crystal, space group, system, functional, ionization potential (IP) [eV]
GaAlSe3, Cmc21, "sheet, 3 layers", HSE06+D3, 6.57
(100) La2OSe2 surface, Cmc2_1, 4.2 Å thick, r2SCAN+rVV10, 6.04
CaAl2Se4, I422, "(100) surface, 14.9 Å film", HISS, 7.14
SnCsS3, -, "film, in (110) orientation,, t ≈ 7 Å, outermost S atoms replaced with O", DFT (r2SCAN), 4.85